Task: estimate the r2SCAN result for Al3Np(BO3)4 (C2, #5).
Answer: E_f -3.0 eV atom⁻¹

Q: What does r2SCAN+rVV10 give for La3CSb (Cmcm, #63)?
A: The E_f is -0.7 eV atom⁻¹.

Task: estimate the r2SCAN result for K2TbIO6 (Fm-3m, #225).
Answer: E_f -1.9 eV atom⁻¹

Q: What does r2SCAN+U+rVV10 give for KVCl3 (P6_3/mmc, #194)?
A: The E_f is -1.9 eV atom⁻¹.
In experiments on KVCl3 (phase not stated), the formation enthalpy is -235.1 kcal/mol, or -2.039 eV/atom.

Q: What does r2SCAN give for Pd2Zn3Si (Fd-3m, #227)?
A: The E_f is -0.4 eV atom⁻¹.

Task: estimate the r2SCAN result for Y3C2 (R-3c).
Answer: E_f -0.3 eV atom⁻¹

Q: What does r2SCAN give for LiH2As3O9 (P2_1/c, #14)?
A: The E_f is -1.4 eV atom⁻¹.

Q: What does r2SCAN+rVV10 give for BaDy2Te4 (Pnma)?
A: The E_f is -1.8 eV atom⁻¹.

Q: What does r2SCAN give for NaCuF5 (C2/c, #15)?
A: The E_f is -1.8 eV atom⁻¹.

Q: What does r2SCAN+U give for BaZnMnF7 (P2_1/c, #14)?
A: The E_f is -3.2 eV atom⁻¹.

Task: estimate the r2SCAN+rVV10 result for C14H17NO2 (P2_1, #4).
Answer: E_f -0.2 eV atom⁻¹

Task: estimate the r2SCAN+rVV10 result for K3Y3TiSe8 (R-3m, #166).
Answer: E_f -1.9 eV atom⁻¹

Task: estimate the r2SCAN+U result for Fr2NaMoF6 (Fm-3m, #225).
Answer: E_f -3.0 eV atom⁻¹

Q: What does r2SCAN give for La4RuAg2 (C2/m)?
A: The E_f is -0.2 eV atom⁻¹.

Q: What does r2SCAN+U+rVV10 give for K2NiI4 (P-1, #2)?
A: The E_f is -1.0 eV atom⁻¹.

Task: estimate the r2SCAN result for Na3ReO5 (P3_121, #152).
Answer: E_f -1.9 eV atom⁻¹